{"compound": "AlGa3P4", "space_group": "P-43m", "system": "H_P center, an ordered alloy", "method": "HSE", "ε(0/2+) − E_v [eV]": 0.91, "E_c − ε(0/2+) [eV]": 1.38}
{"compound": "amorphous mixed oxide of indium, gallium and zinc in the atomic proportions 3:1:2", "system": "O atom (neighbours In at 2.05 Å (which has 5 O), In at 2.09 Å (6 O), In at 2.13 Å (6 O); 2.41 Å from the defect) at interstitial H (charge -1; as H on metal; nearest metals Zn at 1.7 Å, In at 1.9 Å, In at 2.2 Å, In at 2.8 Å and In at 3.2 Å)", "method": "HSE06 on r2SCAN geometries", "remark": "such values missed their lab check; a learned potential made the glass; usually not the lowest form at this charge", "¹⁷O quadrupolar coupling constant C_Q [MHz]": 3.11, "quadrupolar asymmetry parameter η_Q": 0.51}
{"compound": "bare AlN (10-10) substrate", "system": "surface N atom (bonded to 3 Al, and to Pt of the adsorbate; 0.1 Å above the adsorbate-free surface's top heavy atom; one of 2 alike) beside adsorbed Pt(MeCp)Me3 (with a ligand detached from its metal), coverage 1.08 per nm²", "method": "r2SCAN+rVV10", "remark": "partly dissociated, with a bond stretched by over 18%", "d_min(N–Al) [angstrom]": 1.81, "maximum N–Al bond length [angstrom]": 1.90, "surface–adsorbate N–Pt bond length [angstrom]": 2.39}
{"compound": "bare W(110)", "system": "C atom (bonded to 3 H and C) of intact adsorbed Pt(MeCp)Me3, coverage 0.88 per nm²", "method": "r2SCAN+rVV10", "remark": "partly dissociated, with a bond stretched by over 18%; at best metastable, as a reacted form is lower", "d_min(C–H) [angstrom]": 1.09, "maximum C–H bond length [angstrom]": 1.11, "r(C-C) [angstrom]": 1.50, "vertical position with respect to the top non-H surface atom prior to adsorption [angstrom]": 2.9}
{"compound": "reaction Si3H8* → SiH3SiHSiH3* + H* on Ni-terminated δ-Ni2Si(100) (axes b < a < c) precovered with 2.9 CH2CHCH2 per nm²", "system": "1.05 nm² cell", "method": "r2SCAN+rVV10//rev-vdW-DF2", "remark": "the same calculation in rev-vdW-DF2 missed its lab check on clean surfaces' barriers; the layer rearranges into a higher form than its reference, and a lower one may exist", "transition-state energy referenced to the vapor-phase reactant [eV]": -2.38, "TS energy shift, covered minus clean surface, gas-referenced [eV]": 1.04}
{"compound": "bare RuAl (110) substrate", "system": "C atom (bonded to H and 2 C, and to Ru of the surface; one of 4 alike) of intact adsorbed MgCp2, coverage 1.00 per nm²", "method": "RPBE ΔSCF on r2SCAN+rVV10 geometries", "remark": "not checked against measurements; partly dissociated, with a bond stretched by over 18%; at best metastable, as a reacted form is lower", "core-level C 1s binding-energy shift (relative to C bonded to H, 2 C and Mg in gaseous MgCp2, after adding the adsorbate-free surface's work function) [eV]": -1.35}
{"compound": "clean 2×1-reconstructed Si0.5Ge0.5(001) surface", "system": "band of the Si-Si stretch of SiH3 bonded to Si (mixed with the motion of the slab's own bonds; one mode per cell) at the reacting site after the step SiH4(g) → SiH3* + H* (at the two atoms of one dimer (bare Si and bare Si)), 2.5 nm² cell", "method": "rev-vdW-DF2", "remark": "not checked against measurements; the product may have lower forms", "IR band intensity per simulation cell (electric field along the surface normal) [km/mol]": 0.3}
{"compound": "Aurivillius-phase Bi2O9SrTa2", "space_group": "Cmc2_1", "system": "Mn_Bi center", "method": "HSE", "remark": "less sure for a partly filled d or f shell; the host's gap is unsure; this method missed its lab check", "ε(3+/4+) − E_v [eV]": 0.30, "E_c − ε(3+/4+) [eV]": 3.45, "ε(1+/3+) − E_v [eV]": 0.70, "E_c − ε(1+/3+) [eV]": 3.06, "ε(0/1+) − E_v [eV]": 0.99, "E_c − ε(0/1+) [eV]": 2.77}
{"compound": "SiMe3(NMe2) adsorbed on hydroxylated monoclinic ZrO2(-111), with 2.3 terminal OH, 2.3 bridging OH and 2.3 H2O per nm²", "system": "coverage 0.75 per nm², intact", "method": "rev-vdW-DF2//r2SCAN+rVV10", "remark": "not checked against measurements", "electronic adsorption energy ΔE_ads, exothermic negative [eV]": -0.68}
{"compound": "amorphous HfO2 with 6.7 F per nm²", "system": "surface Hf atom (bonded to 4 O and 2 F, and to F of the adsorbate; 3.4 Å below the adsorbate-free surface's top heavy atom) beside intact adsorbed WF6, coverage 0.84 per nm²", "method": "r2SCAN ΔSCF on r2SCAN+rVV10 geometries", "remark": "its lab check passed, but had no case like this; one small patch, and a learned potential made the glass; the surface is metastable, as it has a lower form; a bond of the surface opens; less sure for a transition metal in a compound", "Hf 4f7/2 binding energy shift relative to the substrate peak [eV]": 0.91, "initial-state contribution to the Hf 4f7/2 core-level shift relative to the substrate peak [eV]": 0.70, "final-state (screening) contribution to the Hf 4f7/2 binding energy shift from the substrate line [eV]": 0.21}
{"compound": "c-In2O3", "system": "Mo_In–O_i, charge +1, C1 symmetry, local vibrational mode: the 4th highest of 6, mostly of atoms other than the defect's O", "method": "r²SCAN", "fraction of the mode's kinetic energy on a Mo atom 1.79 Å from the defect's O atom": 0.03}
{"compound": "excess Mg atom in non-crystalline MoN", "system": "relaxed from the largest voids, mean over sites", "method": "r²SCAN", "remark": "not checked against measurements; a learned potential made the glass; the glass settled further at some sites", "solution energy relative to bulk Mg [eV]": -0.93}
{"compound": "hexagonal La2O3", "space_group": "P-3m1", "system": "Sn on La's site, net spin 1 μB at charge 0 and 0 μB at charge -1", "method": "HSE", "remark": "one charge is never the lowest (negative U); such barriers missed their lab check, and real ones can be far lower", "ΔE_b for electron capture, q = 0 (classical, from potential energy curves along the configuration coordinate) [eV]": 0.40, "electron capture barrier from Marcus theory (initial charge state 0) [eV]": 0.35}
{"compound": "alpha-Al2O3", "system": "N_O–Si_Al, charge -1, spin 1/2, about C1 symmetry, nucleus: O with 3 Al at 1.78 to 1.90 Å, 2.36 Å from the atom with the most spin", "method": "HSE", "remark": "this charge is never the stable one", "¹⁷O HFC principal value A_ii (lowest in magnitude) [MHz]": -62.9, "¹⁷O HFC principal value A_ii (second largest in magnitude) [MHz]": -62.9, "largest-magnitude principal value of the ¹⁷O hyperfine tensor [MHz]": -91.6, "core correction A_1c to the ¹⁷O Fermi-contact hyperfine coupling [MHz]": 6.54}
{"compound": "4H-CSi", "system": "S_C–v_Si, 4H polytype, charge 0, spin 1, on the hexagonal site of C and the hexagonal site of Si, about Cs symmetry, nucleus: Si with 4 C at 1.83 to 1.90 Å, 1.83 Å from the atom with the most spin, mean of 2 alike", "method": "DD-PBE0 on HSE06 geometries", "spin density integrated over the atom's Voronoi cell [electrons]": 0.003}
{"compound": "indium zinc oxide (amorphous, 2 In per 1 Zn)", "system": "O atom (of a hydroxyl; neighbours Zn at 2.12 Å (which has 4 O), In at 2.13 Å (5 O), In at 2.25 Å (6 O); H at 1.023 Å; 1.02 Å from the defect) at interstitial H (charge +1; as a hydroxyl; nearest metals In at 2.6 Å, In at 2.7 Å, In at 2.7 Å, Zn at 2.8 Å and In at 2.9 Å)", "method": "HSE06 ΔSCF on r2SCAN geometries", "remark": "a learned potential made the glass; includes a lasting rearrangement of the glass; without the cell's charged background, about 0.2 eV higher per unit of positive charge", "O 1s binding energy relative to the average for oxygen in the defect-free film [eV]": 1.40}